Computed values

harmonic transition-state theory on rev-vdW-DF2 predicts that the reaction SiH3SiHSiH3* → SiH3SiH* + SiH3* on Co/Si-terminated CoSi2(110) (remark: this method missed its lab check on barriers; an adsorbate has partly split; the barrier may be far too high, as the path may not begin at the reactant's lowest pose; no saddle, as the path falls straight to the products) has a log10 of the rate constant of the forward reaction in s⁻¹ at 200 °C of 5.8, a log10 of the rate constant of the forward reaction in s⁻¹ at 300 °C of 7.2 and a log10 of the rate constant of the forward reaction in s⁻¹ at 400 °C of 8.1.
HISS gives Ca on Zr's site in monoclinic ZrO2 (P21/c) (net spin 1 μB at charge -1 and 0 μB at charge -2) (remark: one charge is never the lowest (negative U)) a ΔQ (-1/-2) of 2.54 amu^½ Å and a max. atomic displacement, -1/-2 of 0.18 Å.
ωB97X-D3(BJ) predicts that gaseous CrO2(NH2)2⁺ (doublet, cation of: diamidodioxochromium) has a center-to-ligand Cr-O separation of 1.532 Å, a center-to-ligand Cr-N separation of 1.858 Å, a N–Cr–N angle of 102 deg, a N-Cr-O bond angle (min.) of 109 deg, a maximum bond angle θ(N-Cr-O) of 110 deg and an O–Cr–O angle of 115 deg.
a collision-limit estimate on CCSD(T)//PBE0-D3(BJ) predicts that the gas-phase reaction BMeF2 → BMeF + F (remark: not checked against measurements) has a log10 of an upper bound on the high-pressure rate constant in s⁻¹ at 200 °C of -61.7, a log10 of an upper bound on the high-pressure rate constant in s⁻¹ at 300 °C of -47.9 and a log10 of an upper bound on the high-pressure rate constant in s⁻¹ at 400 °C of -38.2.
r2SCAN-D4/SMD//B3LYP-D4 predicts that HF attack on the germanium model cluster GeH(GeH$_3$)F-GeH$_3$ with Ge–Ge bond rupture in aqueous solution (associative pathway, 3 additional explicit waters, etchant concentration 1 mol/L) (remark: this method missed its lab check; ωB97M-V's barriers for Ge and SiGe are far above those from measured etch rates) has a Gibbs free energy barrier at 25 °C (largest rise from the reactants or any preceding minimum) of 139.2 kJ/mol and a log10 of the pseudo-first-order Eyring rate constant per bond in s⁻¹ at 25 °C and 1 mol/L etchant of -11.6.
rev-vdW-DF2 gives cyclo-CCHCHCHCH adsorbed on the Al/Co-terminated CoAl(110) surface a Bader net charge Q$_{ads}$ of -1.17 e, a change in work function due to adsorption of one adsorbate per 0.91 nm² of -0.37 eV and a wavenumber of the stiffest harmonic adsorbate mode of 3114 cm-1.
LAK on r2SCAN geometries gives an O vacancy (charge +1; the missing O was bonded to 1 In and 2 Ga; nearest metals Ga at 1.7 Å, In at 2.1 Å, Ga at 2.5 Å, In at 3.1 Å and Ga at 3.6 Å) in amorphous In-Ga oxide (In:Ga = 1:2) (remark: not checked against measurements; a learned potential made the glass; this form is never the stable one in HSE06) a root-mean-square width of the entire electron spin resonance spectrum arising from indium, gallium and hydrogen hyperfine interactions of 143.7 mT, a square root of the second central moment of the full EPR spectrum due to In, Ga and H hyperfine interactions without the nucleus contributing most of 56.6 mT and a normalized participation ratio of the spin density (~180-atom cell) of 0.044.
r2SCAN-D4//ωB97X-D3(BJ) gives the gas-phase ion-pair formation e⁻ + SnH2(py) → SnH2⁻ + pyridine⁺ + e⁻ (py: pyridine) (remark: not checked against measurements) a minimum energy thermochemically required for the reaction at 0 K of 8.48 eV.
PBE0-D3(BJ) predicts that gaseous AgCl(C2H4) has a dipole moment μ of 7.18 D, an E$_{HOMO}$ of -7.24 eV, a calculated HOMO–LUMO gap of 5.26 eV, a ZPE of 143.0 kJ/mol, an absolute entropy at 298 K (standard state) of 327 J/(mol K) and a harmonic vibrational frequency of the most intense IR band of 1003 cm-1.
rev-vdW-DF2 gives the reaction cod* → cyclo[CH2CH2CHCHCH2CHCHCH]* + H* on Al-terminated θ-CuAl2(001) (cod: 1,5-cyclooctadiene) (remark: not checked against measurements) a reaction energy E$_{rxn}$, non-interacting separate adsorbates of 0.14 eV.
r2SCAN predicts that F segregated to the coincidence interface between Ir(111) and TiN(001) (substituting on the most compressed Ir site, one solute atom per 1.02 nm², matched at 16:11 surface cells, rotated by 4.3°, TiN strained by 3.6% and 0.3%) (remark: not checked against measurements; an idealized interface, with no sites tried inside the TiN; the solute relaxes over 1 Å off that site) has an E$_{seg}$ vs. substitutional solute in bulk Ir (E$_{seg}$ < 0: segregation favored) of -0.71 eV.
r2SCAN + Boltzmann transport with a constant relaxation time gives orthorhombic NiLa (Cmcm, no. 63) (structure optimized with r2SCAN, axes chosen so that b > c > a) (remark: this method missed its lab check on Hall coefficients for a constant mean free path; so anisotropic that a polycrystal's value can lie far from the mean) an ordinary R$_H$ at 295 K (H ∥ a, low-field limit, negative if electron-like) of -2.10 ×10⁻¹⁰ m³/C, an ordinary low-field Hall coefficient R$_H$ for B ∥ b at 295 K (negative for electrons) of 0.008 ×10⁻¹⁰ m³/C, a normal Hall coefficient at 295 K in a weak magnetic field parallel to c (negative for n-type conduction) of -0.939 ×10⁻¹⁰ m³/C and an ordinary R$_H$ at 295 K (low-field limit, directional average, negative if electron-like) of -1.01 ×10⁻¹⁰ m³/C.